Simulation summary

[r²SCAN with HSE06 band edges] delafossite CuScO2 (R-3m), N on O's site (remark: further charges may be stable): emission bandwidth at 300 K for electron capture by a center of charge 0 = 0.45 eV
[r²SCAN+rVV10 with HSE06 band edges] cinnabar (mercury sulfide), N_S, optimal growth conditions for forming the defect: formation energy (charge +3, Fermi level at VBM) = 2.63 eV, formation energy (charge +2, Fermi level at VBM) = 2.56 eV, formation energy (charge +1, Fermi level at VBM) = 3.11 eV, formation energy (charge 0, Fermi level at VBM) = 4.07 eV, formation energy (charge -1, Fermi level at VBM) = 5.05 eV